First-principles data

Q: What does DFT (r2SCAN) give for an In atom (bonded to 5 O and 1 H; to 6 O without the defect; 1.99 Å from the defect) at an O vacancy holding one H (charge -1; as H on metal; the missing O was bonded to 3 In and 1 Ga; nearest metals Ga at 2.0 Å, In at 2.2 Å, In at 2.3 Å, In at 2.7 Å and In at 3.0 Å) in low-density amorphous InGaZnO4 (5.53 g/cm³) (remark: such values missed their lab check, which had only other elements; a learned potential made the glass; metals trap two of the electrons, and in HSE06 such forms are almost never as stable as charge +1)?
A: The quadrupole coupling C_Q of ¹¹⁵In is 104 MHz and the field-gradient asymmetry η is 0.47.